Crystal	Space group	Case	Method	Remark	Cleavage energy [J/m²]
WSeTe	P-3m1	nanosheet, number of layers: 2	rVV10	-	0.48
ordered InSe0.5S0.5	P-3m1	nanosheet, number of layers: 2	PBE+D3(BJ)	-	0.31
1T-stannic sulfide	-	nanosheet, number of layers: 3	MACE-MPA-0+D3(BJ) (machine-learned potential)	-	0.35
TiSSe	P3m1	nanosheet, number of layers: 5	PBE+D3(BJ)	-	0.56
RuOCl2	Immm	nanosheet, number of layers: 3	DFT (LDA)	doubtful	0.12
YCI	C2/m	nanosheet, number of layers: 2	PBE+D3(BJ)	-	0.29
GeTiO3	R-3	sheet, 1 layer	DFT (LDA)	-	0.28
tetragonal bismuthyl iodide	P4/nmm	nanosheet, 1 ML	revPBE+D3(BJ)	-	0.51
W2Mo2Se7Te	Pm	nanosheet, number of layers: 2	PBE+D3(BJ)	-	0.58
HfZr2TiSe8	P2/m	nanosheet, number of layers: 2	r2SCAN+D3(BJ)	-	0.37
Hf3S5Se	Cm	nanosheet, 1 ML	SevenNet-0+D3(BJ) (machine-learned potential)	-	0.42
CuSn3O4	I4mm	nanosheet, number of layers: 2	DFT (LDA)	doubtful	0.47
ordered GeS0.5Se0.5	Pm	nanosheet, number of layers: 2	rev-vdW-DF2	-	0.51
GeSb2S2Te2	R3m	nanosheet, 1 ML	DFT (LDA)	-	0.36
WSSe	R3m	nanosheet, number of layers: 2	PBE+D3(BJ)	-	0.63
3R-molybdenum(IV) sulfide	R3m	nanosheet, number of layers: 2	PBE+D3(BJ)	-	0.55
NbMoS4	C2/m	sheet, 2 layers	PBE+D3(BJ)	-	0.58
ZrSnSSe3	Cm	sheet, 1 layer	PET-MAD-S 1.6+D3(BJ) (machine-learned potential)	-	0.31
Hf2ZrSe6	C2/m	sheet, 1 layer	PBE+D3(BJ)	-	0.43
WMoS3Se	Cm	nanosheet, 1 ML	PBE+D3(BJ)	-	0.55
CdBiO2Cl	P21/m	nanosheet, 1 ML	PBE+D3(BJ)	-	0.80
r-boron nitride	R3m	nanosheet, number of layers: 3	DFT (LDA)	-	0.16
Ti2N2ClBr	R3m	nanosheet, number of layers: 2	DFT (LDA)	-	0.23
VSnS4	P2/m	nanosheet, number of layers: 2	PBE+D3(BJ)	-	0.43